With r2SCAN+D3(BJ)-ATM+SOC, we obtain for AlMoNbTi(1 1 0) [P4mm, #99] (6.9 Å thick film) a surface energy σ of 2.6 J m⁻².

With HSE06, we obtain for Se at the Cl position in AuRb<sub>4</sub>I<sub>2</sub>Cl [P2/m, #10] (1 of 4 replaced) a computed largest spacing between adjacent energy levels near the Fermi level of 2.387 eV, a computed energy gap between occupied and unoccupied states of 1.428 eV and a net μ<sub>spin</sub> per cell of 1 μ_B.

With HSE06, we obtain for a (010) film of Zn<sub>2</sub>AgPd<sub>8</sub> (~10 Å thick, indexed on the ordered crystal's axes, outermost Pd replaced by Pt) a vacuum work function of 5.3 eV.

Calculations on a neutral In-site vacancy (site 3 of 3) in In<sub>5</sub>AgMg<sub>4</sub> [P4/mmm, #123] (40-atom supercell) with MS0 yield an average DOS within approximately ±0.4 eV of the Fermi level of 0.384 states/eV per atom.